Crystal; Symmetry; System; measured; Method; Remark; Result
Cd3S2Te; Cm; Mn_Cd (next to 3 S and 1 Te), 1/15 substitution; -; hybrid DFT (HSE06); -; "computed maximum gap around the Fermi energy 1.418 eV; computed HOMO-LUMO gap 1.418 eV; total spin magnetic moment of the cell 5 Bohr magnetons; max. atomic spin moment m_s 4.478 Bohr magnetons"
Pb3Cd3S4Se2; Cm; V_Pb[0] (site 1 of 3), 36-atom host supercell; -; hybrid DFT (HSE06); -; "computed maximum gap around the Fermi energy 1.473 eV; computed HOMO-LUMO gap 0.058 eV"
Mg3Pb4S7; R-3m; V_Pb[0] (site 2 of 2), 42-atom host supercell; -; hybrid DFT (HSE06); -; "computed maximum gap around the Fermi energy 0.821 eV; computed HOMO-LUMO gap 0.000 eV"
BaSr5TiO8; P1; close pair; -; hybrid DFT (HSE06); -; "computed maximum gap around the Fermi energy 4.205 eV; computed HOMO-LUMO gap 4.205 eV; pair binding energy (negative = bound) -0.108 eV"
Ge2OF4; Cc; H_i[0], 28-atom host supercell; -; hybrid DFT (HSE06); doubtful; computed maximum gap around the Fermi energy 2.300 eV
Y2MnSnO6; R3; -; -; r2SCAN+rVV10; -; "computed maximum gap around the Fermi energy 1.659 eV; computed HOMO-LUMO gap 1.659 eV"
2H-barium nickelate; -; Be_O, 1/18 substitution; -; DFT (r2SCAN); -; "computed maximum gap around the Fermi energy 0.464 eV; computed HOMO-LUMO gap 0.092 eV"
Ca8AuBi5; I-4; Na_Ca (site 1 of 2), 12.5% Na doping; -; DFT (r2SCAN); -; "computed maximum gap around the Fermi energy 0.541 eV; computed HOMO-LUMO gap 0.000 eV"
HgTl2F2; I4/mmm; -; -; r2SCAN+SOC; -; "computed maximum gap around the Fermi energy 1.082 eV; computed HOMO-LUMO gap 1.082 eV"
Na2LiTlCl6; R3; -; -; DD-r2SCANH; doubtful; computed maximum gap around the Fermi energy 5.559 eV
copper zinc silicon sulfide; Pmn2_1; -; band gap 3.04 eV (orthorhombic, wurtzite-derived); TM; -; "computed maximum gap around the Fermi energy 1.505 eV; computed HOMO-LUMO gap 1.505 eV"
K4CdBr6; R-3c; V_Cd[0], 44-atom host supercell; -; DFT-LDA; -; "computed maximum gap around the Fermi energy 3.073 eV; computed HOMO-LUMO gap 0.029 eV"
PbAt2; C2/m; Te_At, 1/24 substitution; -; rVV10; -; "computed maximum gap around the Fermi energy 1.254 eV; computed HOMO-LUMO gap 0.000 eV"
beta-SeO2; Pmc21; As substituting for Se (site 1 of 2), 1 in 8; -; rVV10; doubtful: the moment doesn't fit the electron count, so bands are partly filled on this k-mesh; "computed maximum gap around the Fermi energy 2.181 eV; computed HOMO-LUMO gap 0.000 eV"
MnBiSe2I; C2/m; -; -; r2SCAN+rVV10; not the ground state; "computed maximum gap around the Fermi energy 1.204 eV; computed HOMO-LUMO gap 1.204 eV"
K3NiO2; P41212; neutral K vacancy (4-fold site), 24-atom cell; -; hybrid DFT (HSE06); doubtful; computed maximum gap around the Fermi energy 1.049 eV
SrPO3F; P21/c; -; -; GW (G0W0@r2SCAN); -; "computed maximum gap around the Fermi energy 8.649 eV; computed HOMO-LUMO gap 8.649 eV"
Mg8O2AsS5; Cm; far pair; -; HSEsol; -; "computed maximum gap around the Fermi energy 1.411 eV; computed HOMO-LUMO gap 1.082 eV; total spin magnetic moment of the cell 2 Bohr magnetons; max. atomic spin moment m_s 0.465 Bohr magnetons"
H2CuSe2O6; P2_1/c; Cr_Cu, 1/4 substitution; -; hybrid DFT (HSE06); not the ground state; "computed maximum gap around the Fermi energy 2.107 eV; computed HOMO-LUMO gap 0.069 eV; total spin magnetic moment of the cell 5 Bohr magnetons; max. atomic spin moment m_s 2.589 Bohr magnetons"
ordered Hf0.75Zr0.25O2; Pm; -; -; DFT (PBEsol); -; "computed maximum gap around the Fermi energy 3.153 eV; computed HOMO-LUMO gap 3.153 eV"
GaAl2PAs2; P3m1; S_P (next to 1 Al and 3 Ga), 1/8 substitution; -; hybrid DFT (HSE06); doubtful; computed maximum gap around the Fermi energy 1.269 eV
Pb3TiSn2O9; P3m1; -; -; hybrid DFT (HSE06); -; "computed maximum gap around the Fermi energy 3.877 eV; computed HOMO-LUMO gap 3.877 eV"
magnesium oxide; P3m1; -; MgO (phase not stated): band gap 7.8 eV (bulk value, approximate); DD-RSH-CAM; -; "computed maximum gap around the Fermi energy 7.468 eV; computed HOMO-LUMO gap 7.468 eV"
Cd18SnSe17; R3m; -; -; hybrid DFT (HSE06); doubtful; computed maximum gap around the Fermi energy 0.307 eV
CaMgTaN3; P2_1/m; H_i[0], 24-atom host supercell; -; hybrid DFT (HSE06); -; "computed maximum gap around the Fermi energy 1.678 eV; computed HOMO-LUMO gap 0.000 eV"
Cd3Ga2GeO8; Cm; -; -; DFT-LDA; -; "computed maximum gap around the Fermi energy 0.497 eV; computed HOMO-LUMO gap 0.497 eV"
HfSn3S8; Pm; -; -; DD-PBE0; -; "computed maximum gap around the Fermi energy 1.110 eV; computed HOMO-LUMO gap 1.110 eV"
ZnBiO3; P-1; V_Zn[0] (site 3 of 4), 40-atom host supercell; -; DSH+SOC; -; "computed maximum gap around the Fermi energy 1.464 eV; computed HOMO-LUMO gap 0.000 eV"
ordered GaP0.5Sb0.5; I-42d; S_P, 1/10 substitution; -; r2SCAN+SOC; -; "computed maximum gap around the Fermi energy 0.947 eV; computed HOMO-LUMO gap 0.000 eV"
wurtzite zinc selenide; -; Sb_Se, 1/18 substitution; undoped ZnSe (hexagonal, P63mc): band gap 2.79 eV; DFT-LDA; -; "computed maximum gap around the Fermi energy 0.841 eV; computed HOMO-LUMO gap 0.000 eV"
zinc metasilicate ilmenite; -; -; -; hybrid DFT (HSE06); -; "computed maximum gap around the Fermi energy 5.914 eV; computed HOMO-LUMO gap 5.914 eV"
ordered Ge0.125Si0.875; P1; -; -; LMBJ; -; "computed maximum gap around the Fermi energy 1.141 eV; computed HOMO-LUMO gap 1.141 eV"